r2SCAN+rVV10 run on Sc2Fe3Si (space group No. 194), Ge on the Si site, substitution level 1/6 finished: electronic density of states near the Fermi level (within about 0.4 eV) = 0.719 states/eV per atom, spin polarisation in the vicinity of the Fermi level = -36.37 %, net magnetic moment of the simulation cell (spin only) = 31.14 μ_B, maximum atom-resolved spin moment = 2.369 μ_B